Task: estimate the optB88-vdW result for Rb₂NbSeCl₅ (I4mm, tetragonal).
Answer: elastic Debye temperature 184.1 K

Q: What does PET-OMAD-S (machine-learned potential) give for KTaO3 (R-3)?
A: The elastic Debye temperature is 315.7 K.
As measured, KTaO3 (cubic perovskite, Pm-3m) has a Debye temperature of 594 K (from elastic constants).

Q: What does PET-OMAD-S (machine-learned potential) give for ordered Ga₀.₇₅Al₀.₂₅P₀.₇₅Sb₀.₂₅ (R3m, rhombohedral)?
A: The elastic Debye temperature is 360.0 K.

Q: What does PBEsol give for LaPd₂Al (R3̄m, rhombohedral)?
A: The elastic Debye temperature is 251.0 K.

Q: What does r2SCAN give for Fr2Na3ICl4 (Cm)?
A: The elastic Debye temperature is 132.0 K.

Q: What does PBEsol give for MgIn₂GeN₄ (I4̄2m, tetragonal)?
A: The elastic Debye temperature is 465.5 K.

Task: estimate the HSE06 result for Ti2VPt (P4/mmm).
Answer: elastic Debye temperature 347.3 K

Task: estimate the PBEsol result for ScIr2In (Fm-3m).
Answer: elastic Debye temperature 297.4 K

Q: What does PBEsol give for YZrTaO₆ (P4₂nm, tetragonal)?
A: The elastic Debye temperature is 515.8 K.

Task: estimate the PBEsol+D4 result for In2GaBAs4 (Pmm2).
Answer: elastic Debye temperature 299.6 K

Task: estimate the PBEsol result for Ir2CdGa (P4/mmm).
Answer: elastic Debye temperature 295.2 K

Q: What does PET-OMat-S (machine-learned potential) give for Ga2MoWO8F2 (P-4m2)?
A: The elastic Debye temperature is 389.1 K.

Q: What does PET-OMAD-S (machine-learned potential) give for Ge (Cmcm)?
A: The elastic Debye temperature is 284.6 K.
In experiments on Ge (diamond, Fd-3m), the Debye temperature is 370 K.

Task: estimate the HSE06 result for Sr₂PdH₄ (I4/mmm, tetragonal).
Answer: elastic Debye temperature 286.5 K

Q: What does PBEsol give for TiNiPd₂ (P4/mmm, tetragonal)?
A: The elastic Debye temperature is 449.4 K.

Task: estimate the rev-vdW-DF2 result for CdSbAs (P3m1, trigonal).
Answer: elastic Debye temperature 189.3 K

Task: estimate the r2SCAN result for Ca2BiSb2 (Immm).
Answer: elastic Debye temperature 194.6 K

Q: What does PET-MAD-S 1.6 (machine-learned potential) give for In₂GaAl₃P₆ (C222, orthorhombic)?
A: The elastic Debye temperature is 397.5 K.

Task: estimate the PBEsol result for YPt₂Ag (I4/mmm, tetragonal).
Answer: elastic Debye temperature 269.5 K

Q: What does PET-OMat-S (machine-learned potential) give for Ca₂PdPtGe₆ (Amm2, orthorhombic)?
A: The elastic Debye temperature is 198.8 K.

Q: What does r2SCAN give for Cu2InScO4 (C2/m)?
A: The elastic Debye temperature is 389.1 K.

Q: What does HSE06 give for EuInAlGe₂ (P3m1, trigonal)?
A: The elastic Debye temperature is 265.8 K.

Q: What does PBEsol give for YSi₂NbO₈ (I4̄, tetragonal)?
A: The elastic Debye temperature is 677.9 K.

Task: estimate the PBEsol result for V₂W₃C₅ (Amm2, orthorhombic).
Answer: elastic Debye temperature 663.1 K

Q: What does PBEsol give for TiZrCu2 (P4mm)?
A: The elastic Debye temperature is 382.5 K.

Task: estimate the AM05 result for RbKPdCl₄ (Pmmm, orthorhombic).
Answer: elastic Debye temperature 176.9 K

Q: What does r2SCAN give for Lu2AlSn3O6 (C2/m)?
A: The elastic Debye temperature is 364.7 K.

Q: What does PET-OMAD-S (machine-learned potential) give for BaMgTe₂ (Pnma, orthorhombic)?
A: The elastic Debye temperature is 176.2 K.

Q: What does PET-OMat-S (machine-learned potential) give for MgGeAs2 (Pna21)?
A: The elastic Debye temperature is 283.0 K.

Task: estimate the HSE06 result for TaPdAl (I4mm, tetragonal).
Answer: elastic Debye temperature 377.1 K

Q: What does PBEsol give for AuPd2 (I4/mmm)?
A: The elastic Debye temperature is 240.3 K.

Q: What does HSEsol give for CoBiSe (Pmn2₁, orthorhombic)?
A: The elastic Debye temperature is 334.1 K.